Calculated properties

Reacted SiMe3(NEt2) (turned into C7H20NSi (with H from the slab, with no bond to the surface)) on hydroxylated anatase TiO2(001), with 4.7 terminal OH per nm² (coverage 0.78 per nm²) was studied in r²SCAN on r²SCAN+rVV10 geometries (remark: the real surface's full reconstruction is left out; other products may be lower), where its E_vac(with adsorbate) − E_vac(without adsorbate) equals -1.72 eV.
The adsorbed product of the step O-H* + WF6 → O-WF5* + HF on amorphous Al2O3 with 7.2 OH per nm² (coverage 0.90 per nm²) was studied in r²SCAN on r²SCAN+rVV10 geometries (remark: one small patch, and a learned potential made the glass; the surface is metastable, as it has a lower form; the product may have lower forms), where its E_vac(with adsorbate) − E_vac(without adsorbate) equals 0.95 eV.
The adsorbed product of the step O-Hf(NEtMe)3* + H2O → O-Hf(NEtMe)2(OH)* + HNEtMe (earlier: Hf(NEtMe)4 binds at O-H and loses NEtMe as HNEtMe) on a-InGaZnO4 functionalized with OH at 6.9 groups/nm² (surface coverage 0.86 nm⁻²) was studied in r²SCAN on r²SCAN+rVV10 geometries (remark: one small patch, and a learned potential made the glass; the surface is metastable, as it has a lower form; the product may have lower forms), where its E_vac(with adsorbate) − E_vac(without adsorbate) equals 0.14 eV.
Within r²SCAN on r²SCAN+rVV10 geometries, the adsorbed product of the step O-H* + SiH3(NiPr2) → O-SiH3* + HNiPr2 on hydroxylated rutile SnO2(110) slab, 4.7 terminal OH and 4.7 μ-OH per nm² (surface coverage 0.78 nm⁻²) (remark: the product may have lower forms) is found to have an E_vac(with adsorbate) − E_vac(without adsorbate) of 0.09 eV.
Within r²SCAN on r²SCAN+rVV10 geometries, intact adsorbed AlHMe2 on amorphous HfO2 with 6.7 OH per nm² (coverage 0.84 per nm²) (remark: one small patch, and a learned potential made the glass) is found to have an E_vac(with adsorbate) − E_vac(without adsorbate) of 0.29 eV.
Within r²SCAN on r²SCAN+rVV10 geometries, intact adsorbed BuNH2 on α-cristobalite SiO2(101) with 2.4 OSiMe3 and 2.4 OH per nm² (coverage 0.61 per nm²) (remark: one of several forms of this termination) is found to have an E_vac(with adsorbate) − E_vac(without adsorbate) of -0.22 eV.
Intact adsorbed EtSH on adsorbate-free 4H-SiC(11-20) surface (surface coverage 0.93 nm⁻²) was studied in r²SCAN on r²SCAN+rVV10 geometries (remark: at best metastable, as a reacted form is lower), where its E_vac(with adsorbate) − E_vac(without adsorbate) equals -1.19 eV.
Within r²SCAN on r²SCAN+rVV10 geometries, reacted C2H2 (turned into C2H2Cl (with Cl from the slab, on Si)) on Cl–Si(100)(2×1) with one Si–Cl bond per dimer atom (surface coverage 0.85 nm⁻²) (remark: other products may be lower) is found to have an E_vac(with adsorbate) − E_vac(without adsorbate) of -0.05 eV.
Reacted N2O (split into N2 (with no bond to the surface) and O (on Si)) on Si0.5Ge0.5(100)-(2×1), with one Cl on each dimer atom (coverage 0.82 per nm²) was studied in r²SCAN on r²SCAN+rVV10 geometries (remark: one random arrangement of the alloy; other products may be lower), where its E_vac(with adsorbate) − E_vac(without adsorbate) equals -0.01 eV.
Within r²SCAN on r²SCAN+rVV10 geometries, the adsorbed product of the step Ge-H* + GaMe3 → Ge-GaMe2* + CH4 on H–Ge(100)(2×1) with one Ge–H bond per dimer atom (surface coverage 0.78 nm⁻²) (remark: the product may have lower forms) is found to have an E_vac(with adsorbate) − E_vac(without adsorbate) of -0.29 eV.
Within r²SCAN on r²SCAN+rVV10 geometries, intact adsorbed AlMe2(OiPr) on bare GaN(10-10) (coverage 1.01 per nm²) (remark: at best metastable, as a reacted form is lower) is found to have an E_vac(with adsorbate) − E_vac(without adsorbate) of -0.06 eV.
Within r²SCAN on r²SCAN+rVV10 geometries, intact adsorbed SiH2Cl2 on clean (-111)-oriented monoclinic ZrO2 surface (surface coverage 0.75 nm⁻²) (remark: at best metastable, as a reacted form is lower) is found to have an E_vac(with adsorbate) − E_vac(without adsorbate) of 0.55 eV.
Reacted acetic acid (split into C2H3O2 (on In) and H (on O)) on hydroxylated bixbyite In2O3(111) surface with 3.4 bridging OH groups per nm² (surface coverage 0.56 nm⁻²) was studied in r²SCAN on r²SCAN+rVV10 geometries (remark: other products may be lower), where its E_vac(with adsorbate) − E_vac(without adsorbate) equals -0.06 eV.
Within r²SCAN on r²SCAN+rVV10 geometries, intact adsorbed HfCl4 on pristine wurtzite ZnO(10-10) (surface coverage 0.75 nm⁻²) is found to have an E_vac(with adsorbate) − E_vac(without adsorbate) of 0.36 eV.
Reacted AsH3 (split into AsH (on N and Si), H (on Si) and H (on N)) on adsorbate-free β-Si3N4(0001) (surface coverage 0.67 nm⁻²) was studied in r²SCAN on r²SCAN+rVV10 geometries (remark: the surface is metastable, as it has a lower form; other products may be lower), where its E_vac(with adsorbate) − E_vac(without adsorbate) equals -0.34 eV.
Intact adsorbed GaEt3 on clean AlN(10-10) (surface coverage 1.08 nm⁻²) was studied in r²SCAN on r²SCAN+rVV10 geometries (remark: at best metastable, as a reacted form is lower), where its E_vac(with adsorbate) − E_vac(without adsorbate) equals -0.76 eV.